DFT results

In experiments on Pd(NO3)2 (phase not stated), the formation enthalpy is -272 kJ/mol, or -0.313 eV/atom (298 K, anhydrous). According to r2SCAN+rVV10, Pd(NO$_3$)$_2$ (space group P2$_1$/c) has a formation energy of -0.4 eV per atom.
At the DFT (r2SCAN) level, LaNiPt$_4$ (space group P6/mmm) shows a formation energy of -0.8 eV per atom.
According to DFT (PBE), Nb2Co4GaSn (space group R-3m) has a formation energy of -0.2 eV per atom.
At the DFT (r2SCAN) level, Ba$_3$Hf$_2$GeO$_9$ (space group P$\bar{3}$m1) shows a formation energy of -3.2 eV per atom.
At the r2SCAN+D4 level, SiPH$_6$I (space group Cm) shows a formation energy of -0.1 eV per atom.
At the DFT (r2SCAN) level, UPS (space group P4/nmm) shows a formation energy of -1.5 eV per atom.
According to DFT (r2SCAN), Cu$_3$MgCo$_4$O$_{12}$ (space group Im$\bar{3}$) has a formation energy of -1.2 eV per atom.
At the DFT (r2SCAN) level, Y$_4$Bi$_2$F (space group I4/mmm) shows a formation energy of -1.3 eV per atom.
According to DFT (r2SCAN), Rb$_3$AsF$_6$ (space group C2/m) has a formation energy of -2.6 eV per atom.
According to DFT (PBE), Cs3Ag3Bi2 (space group R-3m) has a formation energy of -0.3 eV per atom.
According to DFT (PBE), Cs$_3$AgTe$_2$ (space group Cmcm) has a formation energy of -0.8 eV per atom.
According to DFT (r2SCAN), BaGa2Se4 (space group P4/nbm) has a formation energy of -1.3 eV per atom.
At the DFT (r2SCAN) level, NaSi$_2$BO$_6$ (space group I$\bar{4}$) shows a formation energy of -2.8 eV per atom.
At the DFT (r2SCAN) level, Sr2NiH5 (space group Pmn21) shows a formation energy of -0.5 eV per atom.
At the DFT (r2SCAN) level, KLa2Te2 (space group P4/nmm) shows a formation energy of -1.4 eV per atom.
According to DFT (PBE), BPO$_3$F$_2$ (space group Cc) has a formation energy of -2.4 eV per atom.
According to r2SCAN+rVV10, Cs$_2$TlBiCl$_6$ (space group P2$_1$/c) has a formation energy of -1.7 eV per atom.
According to DFT (r2SCAN), Ac$_2$AgAl (space group Fm$\bar{3}$m) has a formation energy of -0.3 eV per atom.
At the r2SCAN+U level, CsMnTiOF$_5$ (space group Imma) shows a formation energy of -3.3 eV per atom.
According to DFT (r2SCAN), NaCaLaSb$_2$ (space group P3m1) has a formation energy of -1.1 eV per atom.
According to DFT (r2SCAN), ThHg$_2$ (space group P6$_3$/mmc) has a formation energy of -0.4 eV per atom.
According to DFT (r2SCAN), Ba$_2$Cu$_2$ThO$_6$ (space group I4/mmm) has a formation energy of -2.4 eV per atom.
At the DFT (r2SCAN) level, BaRuOsO$_6$ (space group P2/m) shows a formation energy of -1.6 eV per atom.
At the r2SCAN+U level, CuNi(TeO3)2 (space group P21/c) shows a formation energy of -1.1 eV per atom.
According to r2SCAN+rVV10, LiSnTa$_2$S$_4$ (space group P$\bar{3}$m1) has a formation energy of -1.2 eV per atom.
At the hybrid DFT (HSE06) level, TlVHBr$_2$ (space group Cmcm) shows a formation energy of -0.9 eV per atom.
According to DFT (PBEsol), Cs2Mn5O9 (space group P-3m1) has a formation energy of -1.7 eV per atom.
At the r2SCAN+rVV10 level, ordered Cs$_{0.2}$K$_{0.8}$Cl (space group Pmmn) shows a formation energy of -2.3 eV per atom.
According to DFT (r2SCAN), LiBaI$_2$Br (space group Cmcm) has a formation energy of -1.9 eV per atom.
According to DFT (r2SCAN), MgTiNi2Si2 (space group P21/m) has a formation energy of -0.6 eV per atom.
According to DFT (PBE), LiFe$_2$O$_2$N (space group Cmc2$_1$) has a formation energy of -1.0 eV per atom.
According to DFT (r2SCAN), TbPt₃Ge₄ (space group R-3m) has a formation energy of -0.6 eV per atom.